Q: What does rev-vdW-DF2 give for CH3NC(CH3)NCH2 adsorbed on the (010) surface of NiSi with mixed Ni/Si termination (lattice parameters b < a < c) (remark: this method missed its lab check)?
A: The adsorption energy E_ads (negative = bound) is -3.85 eV and the reaction energy to form it from the gases CH4, NH3 and H2 is 2.29 eV.

Task: estimate the r2SCAN+rVV10//rev-vdW-DF2 result for HCN on Si-precovered (17.7 nm⁻²), Si-terminated Mo3Si(110) (surface cell area 1.35 nm²) (remark: the same calculation in rev-vdW-DF2 missed its lab check on clean surfaces; the search may have missed a lower arrangement of the layer).
Answer: adsorption energy E_ads (negative = bound) -1.56 eV and adsorption energy relative to that on the clean surface (positive = destabilized) 0.03 eV

Q: What does ωB97M-V//r2SCAN+rVV10 give for Zr(NMe2)4 adsorbed on bare MgO(100) (intact molecule, surface coverage 0.71 nm^-2) (remark: not checked against measurements)?
A: The adsorption energy (negative if bound) is -2.06 eV.

Task: estimate the RPBE-D3//r2SCAN+rVV10 result for F2 adsorbed on hydroxylated m-HfO2(001), 7.6 bridging OH nm⁻² (intact molecule, surface coverage 0.95 nm^-2) (remark: not checked against measurements; at best metastable, as a reacted form is lower in r2SCAN+rVV10).
Answer: adsorption energy (negative if bound) -0.20 eV